Computed values

Q: What does DFT (PBEsol) give for tetragonal ordered Ta0.5Nb0.5Al3 (#123)?
A: The formation energy from the elements is -0.38 eV per atom.